Simulation summary

We ran GGA-PBEsol on the (110) surface of Ga2V2O7 [C2/m] (14.6 Å film) and found that its computed band gap is 0.00 eV.
We ran r²SCAN on the (11-20) surface of FrKCl2 [R-3m] (4.7 Å film) and found that its computed band gap is 5.15 eV.
When Ca5Ag4Zn [No. 123] is calculated with DFT-LDA, the computed band gap is 0.00 eV.
When MgZn2-type KNa2(10-10) surface (6.3 Å film) is calculated with HSE, the computed band gap is 0.00 eV.
When Pt7Pd2(0001) surface [No. 162] (6.8 Å film) is calculated with r²SCAN+rVV10, the computed band gap is 0.00 eV.
When a slab cut parallel to the (110) plane of Fr2Se (about 15 Å thick, with K for the outermost Fr) is calculated with HSE, the computed band gap is 1.99 eV.
We ran HISS+SOC on RaAs2O6(10-11) surface [No. 162] (10.4 Å film) and found that its computed band gap is 5.77 eV.
When TaWS4 [No. 59] is calculated with rVV10, the computed band gap is 0.00 eV.
When a (11-20) film of LaFe2Si (about 8 Å thick (on the ordered crystal's own axes), with Ni for the outermost Fe) is calculated with r²SCAN, the computed band gap is 0.00 eV.
When a slab cut parallel to the (101) plane of Ta3WMn2 (about 12 Å thick ({310} on the underlying cubic axes), with Co for the outermost Mn) is calculated with HSE, the computed band gap is 0.00 eV.
We ran r²SCAN on the (001) surface of Ti2Ge [I4/mmm] (14.3 Å film) and found that its computed band gap is 0.00 eV.
We ran sX-LDA on ordered Mg0.4Cd0.6S0.6Te0.4(11-20) surface [No. 160] (4.3 Å film) and found that its computed band gap is 2.96 eV.
When Rb2SrZn2Se2S2 [No. 8] is calculated with evGW0@r²SCAN, the computed band gap is 3.53 eV.
We ran r²SCAN+D3(BJ) on V3C(100) surface [No. 59] (10.4 Å film) and found that its computed band gap is 0.00 eV.
We ran SCAN on ScInW2O8 [P-3m1] and found that its computed band gap is 4.06 eV.
When MgSc4Zr(110) surface [No. 123] (11.3 Å film) is calculated with r²SCAN-L, the computed band gap is 0.00 eV.